DFT results

Mg6Rh2Pd in #164, Zn_Mg (next to 3 Mg, 1 Pd and 3 Rh), 1-in-24 replacement
functional: r²SCAN
substitution energy: -0.15 eV

Ba2LaRuO6 in P-1
functional: PBEsol+DMFT
remark: not the ground state
largest lasting magnetic moment of any d shell in the paramagnetic regime: 2.403 μB
largest instantaneous d-shell magnetic moment: 2.711 μB